Computed values

amorphous In-Ga-O with In:Ga = 1:1, O atom (bonded to 1 In and 2 Ga; 2.58 Å from the defect) at interstitial H (charge -1; as a hydroxyl; nearest metals Ga at 2.5 Å, In at 2.6 Å, Ga at 2.8 Å, In at 3.2 Å and In at 3.3 Å); LAK on r2SCAN geometries (remark: such values missed their lab check; a learned potential made the glass; metals trap two of the electrons, and in HSE06 such forms are almost never as stable as charge +1); ¹⁷O quadrupole coupling constant (C_Q) 5.76 MHz
reaction MoO2Cl2* + SiH3* → MoO2Cl* + SiH3Cl* on the Si-terminated Mo3Si(110) surface; RPBE//rev-vdW-DF2 (remark: this method puts whole depositions too far uphill); ΔE_rxn (species adsorbed separately) -0.82 eV
gas-phase reaction BHBr2 → BBr + HBr; r2SCAN-D4//PBE0-D3(BJ) (remark: not checked against measurements); 298 K enthalpy of reaction 360.1 kJ/mol
WC (P-6m2), WC-type structure, in tension along [2-1-10], other stresses relaxed; r2SCAN; σ_true at 30% tensile strain 66.5 GPa
gas-phase reaction Y(thd)3 → Y(thd)2 + thd, thd: 2,2,6,6-tetramethyl-3,5-heptanedionato; ωB97M-V//PBE0-D3(BJ) (remark: not checked against measurements; the functionals disagree widely; the program warned about an electronic state); BDE at 298 K 563.8 kJ/mol; reaction Gibbs energy, ΔrG, at T = 298 K and p = 1 bar 501 kJ/mol; reaction Gibbs energy, ΔrG, at T = 500 K and p = 1 bar 454 kJ/mol; reaction Gibbs energy, ΔrG, at T = 700 K and p = 1 bar 408 kJ/mol
SiOCH model surface of methylated a-SiO2 (2.8 Si-CH3/nm², 1.4 OH/nm²), MoO2Cl2 adsorbed on a full inhibitor layer of acetylacetone (enol) (bound by Hacac + OH* → C5H7O2* + H2O; 0.7 per nm²), 1.45 nm² surface unit cell; ωB97M-V//r2SCAN+rVV10 (remark: not checked against measurements; one patch of a glass that a learned potential made; the slab may have a lower form); molecular adsorption energy (negative if bound) -0.51 eV
monoclinic ZrO2, space group P21/c, doped with magnesium (3.12% of cation sites) and containing 1.56% compensating oxygen vacancies, in-plane lattice fixed to the polar phase's (001) plane at +1% biaxial strain, most stable orientation of this phase, one Zr31MgO63 special quasirandom structure; r2SCAN+rVV10; density 5.695 g/cm3; effective polar phonon frequency 340 cm^-1
reduced-density amorphous InGaZnO4 (ρ = 5.53 g cm⁻³), In atom (bonded to 5 O; 3.66 Å from the defect) at an O vacancy holding two H (charge 0; as two H on metals; the missing O was bonded to 2 In and 2 Zn; nearest metals In at 2.0 Å, Zn at 2.2 Å, In at 2.3 Å, Zn at 2.5 Å and Zn at 3.5 Å); LAK on r2SCAN geometries (remark: such values missed their lab check, which had only other elements; a learned potential made the glass); C_Q(¹¹⁵In) 227 MHz
clean Mo(110), reaction NMe3 → C3H8N* + H* (by C-H scission; NMe3 = trimethylamine), 10 Pa gas pressure, 1.12 nm² cell; transition-state theory on optB88-vdW//r2SCAN+rVV10 (remark: r2SCAN+rVV10 missed its lab check on sticking probabilities; assumes that the H is carried off); common logarithm of the net per-site reaction rate in s⁻¹ at 150 °C, competition from other reactions ignored 4.5; common logarithm of the net per-site reaction rate in s⁻¹ at 250 °C, competition from other reactions ignored 4.5; common logarithm of the net per-site reaction rate in s⁻¹ at 350 °C, competition from other reactions ignored 4.4; common logarithm of the net per-site reaction rate in s⁻¹ at 450 °C, competition from other reactions ignored 4.1
clean Cu(111), Cl atom (in Cl2HSi; bonded to Si; one of 2 alike) of reacted SiHCl3 (split into Cl2HSi (on Cu) and Cl (on Cu)), 1.14 nm⁻² coverage; RPBE ΔSCF on r2SCAN+rVV10 geometries (remark: its lab check passed, but had no case like this; other products may be lower); Cl 2p3/2 binding energy (referenced to the Fermi level, calibrated to one measured line) 198.98 eV
gaseous Si(CH3)(OSiH3)2(OSi(CH3)2(N(CH3)2)); ωB97X-D3(BJ); magnitude of the dipole moment 1.31 D
clean Ru(0001), reaction Hf(NMe2)4 → C8H23HfN4* + H* (by C-H scission; Hf(NMe2)4 = tetrakis(dimethylamido)hafnium) at a full inhibitor layer of ethanol (bound by EtOH → C2H5O* + ½ H2; 5.7 per nm²), 10 Pa gas pressure, 1.57 nm² cell; transition-state theory on optB88-vdW//r2SCAN+rVV10 (remark: not checked against measurements; assumes that the H is carried off; the inhibitors move aside, over an unknown barrier; with estimated vibrations); common logarithm of the net per-site reaction rate in s⁻¹ at 150 °C, competition from other reactions ignored -16.8; common logarithm of the net per-site reaction rate in s⁻¹ at 250 °C, competition from other reactions ignored -14.9; common logarithm of the net per-site reaction rate in s⁻¹ at 350 °C, competition from other reactions ignored -13.6